Computed values

r²SCAN+rVV10 predicts that the band of the bend of OH bonded to Si (mixed with the motion of the slab's own bonds; Si-O stretch of OH bonded to Si; the 2nd highest in wavenumber of 3 such; one mode per cell) at the reacting site before the step O-H* + Si(nPr)(OMe)3 → O-Si(OMe)3* + C3H8 on amorphous SiO2 with 4.1 OH per nm² (1.5 nm² cell) (remark: not checked against measurements; one small patch, and a learned potential made the glass; less sure, as it couples to atoms that were held) has an infrared intensity I⊥ (per cell, field perpendicular to the surface plane) of 62 km/mol.